Calculated properties

## Co5Ga4Al (P4/mmm, No. 123)
DFT (r2SCAN) results
volume: 11 Å^3/atom

## Hf4SiP (P4/mcc, No. 124)
PET-OMAD-S (machine-learned potential) results
volume: 18 Å^3/atom

## (110)-oriented Y2ZnAl surface (Fm-3m, No. 225), 10.0 Å film
hybrid DFT (HSE06) results
DOS near EF (about ±0.2 eV): 0.683 states/eV per atom

## Cr2RhN (P-6m2), neutral N vacancy, 36-atom cell
hybrid DFT (HSE06) results
DOS near EF (about ±0.4 eV): 0.662 states/eV per atom

## Cs4RuO4, (010) film, about 13 Å thick (on the ordered crystal's own axes), with S for the outermost O
DFT (r2SCAN) results
calculated bandgap energy: 0.0 eV

## Pb7S5SeTe (Cm), neutral Pb vacancy (site 4 of 7), 42-atom cell, from the pure elements
hybrid DFT (HSE06) results
remark: doubtful: it includes the strain energy of another functional's geometry
formation energy E_f: 2.6 eV

## GaAl2AsSb2 (P3m1, No. 156)
HISS results
calculated largest energy gap near the Fermi level: 0.694 eV
calculated energy of the lowest unoccupied state relative to the highest occupied state: 0.694 eV

## BeCd3Se4 (P-43m, No. 215)
DFT (r2SCAN) results
heat of formation: -0.8 eV/atom